Simulation summary

Crystal	Symmetry	System	Theory	Result
2H-WS2	P63/mmc	-1% uniaxial strain along [1-100]	optB86b-vdW	energy relative to the unstrained structure 1.374 meV/atom; uniaxial stress σ (positive in tension) -2.379 GPa
Ge₅SSeTe₃	Cm	-1% biaxial strain in the (001) plane	DFT-PBEsol	energy relative to the unstrained structure 1.165 meV/atom; mean in-plane stress (negative in compression) -0.799 GPa